First-principles data

PBEsol predicts that La$_{5}$InSe$_{4}$ (#87) has a c$_{33}$ of 167.8 GPa, a c$_{44}$ of 17.61 GPa, a ν (Hill average) of 0.289, an isotropic aggregate V$_{P}$ of 4.135 km s⁻¹, a polycrystalline transverse sound velocity of 2.251 km s⁻¹ and a θ$_{D}$ from elastic constants of 244.5 K.

PBEsol predicts that Y3PtGa3Sn2 (P-62m) has a c$_{33}$ of 155.7 GPa, a c$_{44}$ of 57.51 GPa, a ν (Hill average) of 0.316, an isotropic aggregate V$_{P}$ of 3.923 km s⁻¹, a polycrystalline transverse sound velocity of 2.036 km s⁻¹ and a θ$_{D}$ from elastic constants of 244.1 K.

PBEsol predicts that LaRuFeP$_{2}$ (#119) has a c$_{33}$ of 119.2 GPa, a c$_{44}$ of 76.37 GPa, a ν (Hill average) of 0.253, an isotropic aggregate V$_{P}$ of 5.612 km s⁻¹, a polycrystalline transverse sound velocity of 3.228 km s⁻¹ and a θ$_{D}$ from elastic constants of 421.3 K.

PBEsol predicts that PtNiCu$_{2}$ (#99) has a c$_{33}$ of 218.1 GPa, a c$_{44}$ of 122.0 GPa, a ν (Hill average) of 0.337, an isotropic aggregate V$_{P}$ of 4.853 km s⁻¹, a polycrystalline transverse sound velocity of 2.406 km s⁻¹ and a θ$_{D}$ from elastic constants of 350.4 K.

PBEsol gives Ba$_{3}$Si$_{2}$GeO$_{9}$ (#166) a c$_{33}$ of 373.8 GPa, a c$_{44}$ of 64.71 GPa, a highest zone-center phonon frequency of the computed cell of 707.6 cm-1, a ν (Hill average) of 0.242, an isotropic aggregate V$_{P}$ of 6.335 km s⁻¹ and a polycrystalline transverse sound velocity of 3.694 km s⁻¹.

PBEsol predicts that HfNiSi$_{2}$ (#129) has a c$_{33}$ of 207.3 GPa, a c$_{44}$ of 126.0 GPa, a ν (Hill average) of 0.239, an isotropic aggregate V$_{P}$ of 5.731 km s⁻¹, a polycrystalline transverse sound velocity of 3.354 km s⁻¹ and a θ$_{D}$ from elastic constants of 454.1 K.

HISS gives CaYSe$_{2}$ (#123) a c$_{33}$ of 165.0 GPa, a c$_{44}$ of 33.03 GPa and a ν (Hill average) of 0.235.

PBEsol gives Ta$_{7}$Rh$_{6}$ (#166) a c$_{33}$ of 464.5 GPa, a c$_{44}$ of 87.18 GPa, a ν (Hill average) of 0.300, an isotropic aggregate V$_{P}$ of 5.253 km s⁻¹, a polycrystalline transverse sound velocity of 2.807 km s⁻¹ and a θ$_{D}$ from elastic constants of 372.0 K.

PBEsol gives Ca$_{4}$Pd$_{2}$Au (#166) a c$_{33}$ of 66.67 GPa, a c$_{44}$ of 25.45 GPa, a ν (Hill average) of 0.311, an isotropic aggregate V$_{P}$ of 3.649 km s⁻¹, a polycrystalline transverse sound velocity of 1.910 km s⁻¹ and a θ$_{D}$ from elastic constants of 218.9 K.

PBEsol predicts that In3BN4 (P63mc) has a c$_{33}$ of 343.2 GPa, a c$_{44}$ of 72.21 GPa and a ν (Hill average) of 0.302.

PBEsol+SOC predicts that Ca$_{5}$AuZn$_{4}$ (#123) has a c$_{33}$ of 53.68 GPa, a c$_{44}$ of 30.92 GPa and a ν (Hill average) of 0.263.

vdW-DF2 predicts that BaCaAg$_{2}$As$_{2}$ (#164) has a c$_{33}$ of 57.37 GPa, a c$_{44}$ of 18.43 GPa and a ν (Hill average) of 0.290.

HSE06 predicts that TiNi2Si2 (I4/mmm) has a c$_{33}$ of 310.5 GPa, a c$_{44}$ of 76.40 GPa and a ν (Hill average) of 0.347.

PBEsol predicts that CaY2AlO (P4/mmm) has a c$_{33}$ of 140.3 GPa, a c$_{44}$ of 57.87 GPa, a ν (Hill average) of 0.208, an isotropic aggregate V$_{P}$ of 6.113 km s⁻¹, a polycrystalline transverse sound velocity of 3.712 km s⁻¹ and a θ$_{D}$ from elastic constants of 444.8 K.

HSE06 gives Rb3K2LiBi2 (R-3m) a c$_{33}$ of 27.58 GPa, a c$_{44}$ of 2.40 GPa and a ν (Hill average) of 0.300.

PBEsol predicts that CaPdAgSi$_{2}$ (#119) has a c$_{33}$ of 173.6 GPa, a c$_{44}$ of 47.88 GPa, a ν (Hill average) of 0.323, an isotropic aggregate V$_{P}$ of 5.275 km s⁻¹, a polycrystalline transverse sound velocity of 2.700 km s⁻¹ and a θ$_{D}$ from elastic constants of 345.2 K.